{"formula": "non-crystalline Al2O3 layer over a non-crystalline InGaZnO4 underlayer", "case": "Zn atom (bonded to 1 H at 1.79 Å and 3 O at 1.90 to 2.04 Å; bonded to the added H; 1.7 Å into the amorphous InGaZnO4 from the interface) at an O vacancy with added 2 H (charge +2; 1.7 Å into the amorphous InGaZnO4 from the interface) in a stack", "xc": "DFT-HSE06", "remark": "one small model of the interface", "IAO partial charge on Zn in the ground state [e]": 1.51}